Al$_3$Ni$_2$ (#164), vacancy-assisted silicon migration, on Al's site, paired with a vacancy of Al by r2SCAN meta-GGA (remark: not checked against measurements; activation energies built on it missed their lab check) → migration barrier within the (001) plane 1.18 eV, upper bound on the migration barrier for three-dimensional diffusion 1.27 eV, highest saddle-point energy for solute jumps, relative to the most stable solute–vacancy pair 1.18 eV